compound & system & method & remark & result \\
\hline
the reaction AlH(CH3)2Cl* → AlH(CH3)2* + Cl* on Al/Ni-terminated NiAl(110) & - & harmonic transition-state theory on rev-vdW-DF2 & this method missed its lab check on barriers & log10 k_fwd (s⁻¹) at 200 °C 9.1; log10 k_fwd (s⁻¹) at 300 °C 9.7; log10 k_fwd (s⁻¹) at 400 °C 10.2; 300 °C reverse rate constant per site at unit coverages, log10(k/s⁻¹) 5.9 \\
the reaction Ru(chd)(CO)3* → Ru(CO)3* + chd* on Ru(0001) precovered with 7.5 NH per nm² & 1.59 nm² cell, chd: 1,3-cyclohexadiene & harmonic transition-state theory on optB88-vdW//rev-vdW-DF2 & the same calculation in rev-vdW-DF2 missed its lab check on clean surfaces' barriers; only an estimate, as no saddle converged; may be too fast, as any rise to the separated fragments isn't counted & log10 k_fwd (s⁻¹) at 200 °C -2.2; log10 k_fwd (s⁻¹) at 300 °C 0.9; log10 k_fwd (s⁻¹) at 400 °C 3.1; log10(sr) at 300 °C, with sr the reactive sticking coefficient without blocking by the layer 0.0 \\
the reaction AlH(CH3)2F* → Al(CH3)2F* + H* on Al-terminated Al3Ti(110) & - & harmonic transition-state theory on rev-vdW-DF2 & this method missed its lab check on barriers & log10 k_fwd (s⁻¹) at 200 °C 11.6; log10 k_fwd (s⁻¹) at 300 °C 11.6; log10 k_fwd (s⁻¹) at 400 °C 11.6; 300 °C reverse rate constant per site at unit coverages, log10(k/s⁻¹) 11.6 \\
surface reaction CH2CH_ads → C2H2_ads + H_ads on NiSi(010) terminated by both Ni and Si atoms (axis convention b < a < c) & - & harmonic transition-state theory on optB88-vdW//rev-vdW-DF2 & the same calculation in rev-vdW-DF2 missed its lab check on barriers & log10 k_fwd (s⁻¹) at 200 °C 6.1; log10 k_fwd (s⁻¹) at 300 °C 7.3; log10 k_fwd (s⁻¹) at 400 °C 8.2; 300 °C reverse rate constant per site at unit coverages, log10(k/s⁻¹) 6.1 \\
the reaction MoCp2Cl2* + H* → MoCp2Cl* + HCl* on Mo(110) & - & harmonic transition-state theory on r2SCAN+rVV10//rev-vdW-DF2 & the same calculation in rev-vdW-DF2 missed its lab check on barriers; the barrier may be far too high, as the path may not begin at the reactant's lowest pose; probably too high; only an estimate, as no saddle converged & log10 of the site-normalized forward rate constant in s⁻¹ at unit coverages, 200 °C -19.0; log10 of the site-normalized forward rate constant in s⁻¹ at unit coverages, 300 °C -13.0; log10 of the site-normalized forward rate constant in s⁻¹ at unit coverages, 400 °C -8.7; 300 °C reverse rate constant per site at unit coverages, log10(k/s⁻¹) -21.1 \\
decomposition of adsorbed CH3CH to adsorbed CH3 and adsorbed CH on the W(110) surface & - & harmonic transition-state theory on rev-vdW-DF2 & this method missed its lab check on barriers & log10 k_fwd (s⁻¹) at 200 °C 4.4; log10 k_fwd (s⁻¹) at 300 °C 6.0; log10 k_fwd (s⁻¹) at 400 °C 7.2; 300 °C reverse rate constant per site at unit coverages, log10(k/s⁻¹) -3.7 \\
dissociation of adsorbed SiC into C* and Si* on Ir(111) & - & harmonic transition-state theory on rev-vdW-DF2 & this method missed its lab check on barriers & log10 k_fwd (s⁻¹) at 200 °C 10.3; log10 k_fwd (s⁻¹) at 300 °C 10.6; log10 k_fwd (s⁻¹) at 400 °C 10.9; 300 °C reverse rate constant per site at unit coverages, log10(k/s⁻¹) 6.2 \\
surface reaction TiF4* → TiF3* + F* on the Al-terminated γ-TiAl(110) surface & - & harmonic transition-state theory on rev-vdW-DF2 & this method missed its lab check on barriers & log10 k_fwd (s⁻¹) at 200 °C 2.3; log10 k_fwd (s⁻¹) at 300 °C 4.3; log10 k_fwd (s⁻¹) at 400 °C 5.7; 300 °C reverse rate constant per site at unit coverages, log10(k/s⁻¹) 11.0; reactive sticking coefficient at 300 °C (log10) 0.0 \\
reaction CH3C(O)2CHC(CH2)O* + O* → CH3C(O)2CC(CH2)O* + OH* on the Rh(211) surface & - & harmonic transition-state theory on RPBE//rev-vdW-DF2 & - & log10 of the site-normalized forward rate constant in s⁻¹ at unit coverages, 200 °C -4.7; log10 of the site-normalized forward rate constant in s⁻¹ at unit coverages, 300 °C -1.6; log10 of the site-normalized forward rate constant in s⁻¹ at unit coverages, 400 °C 0.6; 300 °C reverse rate constant per site at unit coverages, log10(k/s⁻¹) -3.5 \\
the reaction SiIN(CH3)2* → SiN(CH3)2* + I* on Si-terminated tetragonal MoSi2(112) & - & harmonic transition-state theory on RPBE//rev-vdW-DF2 & - & log10 k_fwd (s⁻¹) at 200 °C 11.3; log10 k_fwd (s⁻¹) at 300 °C 11.5; log10 k_fwd (s⁻¹) at 400 °C 11.6; 300 °C reverse rate constant per site at unit coverages, log10(k/s⁻¹) 8.9 \\
CNH* → NH* + C* on Si-terminated Mo3Si(110) & - & harmonic transition-state theory on r2SCAN+rVV10//rev-vdW-DF2 & the same calculation in rev-vdW-DF2 missed its lab check on barriers & log10 k_fwd (s⁻¹) at 200 °C -1.2; log10 k_fwd (s⁻¹) at 300 °C 0.9; log10 k_fwd (s⁻¹) at 400 °C 2.4; 300 °C reverse rate constant per site at unit coverages, log10(k/s⁻¹) 2.6 \\
C–C bond cleavage (C2* → 2 C*) on the Si-terminated (111) surface of NiSi2 & - & harmonic transition-state theory on rev-vdW-DF2 & this method missed its lab check on barriers; the surface itself rearranges; a much lower path may exist & log10 k_fwd (s⁻¹) at 200 °C -16.9; log10 k_fwd (s⁻¹) at 300 °C -11.7; log10 k_fwd (s⁻¹) at 400 °C -8.1; 300 °C reverse rate constant per site at unit coverages, log10(k/s⁻¹) 4.4 \\
the reaction RhI2* → RhI* + I* on Si-terminated MnP-type RhSi(011) (axes b < a < c) & - & harmonic transition-state theory on RPBE//rev-vdW-DF2 & - & log10 k_fwd (s⁻¹) at 200 °C 10.2; log10 k_fwd (s⁻¹) at 300 °C 10.6; log10 k_fwd (s⁻¹) at 400 °C 10.8; 300 °C reverse rate constant per site at unit coverages, log10(k/s⁻¹) 12.7 \\
reaction AlH(CH3)2* → Al(CH3)2* + H* on Al-terminated θ-CuAl2(001) precovered with 2.2 acac per nm² & 1.83 nm² cell, acac: acetylacetonate & harmonic transition-state theory on r2SCAN+rVV10//rev-vdW-DF2 & the same calculation in rev-vdW-DF2 missed its lab check on clean surfaces' barriers; the surface itself rearranges; the layer rearranges into a lower form than its reference; the layer has a lower arrangement that the search missed; counts from the reactant's rearranged layer & log10 k_fwd (s⁻¹) at 200 °C 9.2; log10 k_fwd (s⁻¹) at 300 °C 10.0; log10 k_fwd (s⁻¹) at 400 °C 10.6 \\
the reaction CHNH2* → CHNH* + H* on Si-terminated C49-TiSi2(021) (axes a < c < b) & - & harmonic transition-state theory on optB88-vdW//rev-vdW-DF2 & the same calculation in rev-vdW-DF2 missed its lab check on barriers; the surface itself rearranges & log10 k_fwd (s⁻¹) at 200 °C 5.5; log10 k_fwd (s⁻¹) at 300 °C 6.8; log10 k_fwd (s⁻¹) at 400 °C 7.7; 300 °C reverse rate constant per site at unit coverages, log10(k/s⁻¹) 2.7 \\
chlorine transfer from adsorbed Ta(NH3)Cl to the N-terminated ε-TaN(10-11) surface to form adsorbed Ta(NH3) & - & harmonic transition-state theory on RPBE//rev-vdW-DF2 & - & log10 k_fwd (s⁻¹) at 200 °C 4.3; log10 k_fwd (s⁻¹) at 300 °C 5.7; log10 k_fwd (s⁻¹) at 400 °C 6.7; 300 °C reverse rate constant per site at unit coverages, log10(k/s⁻¹) 7.8 \\